| crystal | space group | system | theory | cleavage energy E<sub>cl</sub> [J/m^2] |
|---|---|---|---|---|
| Sc<sub>2</sub>Ge<sub>2</sub>S<sub>5</sub> | P-3m1 | free-standing 2D crystal, number of layers: 1 | rev-vdW-DF2 | 0.29 |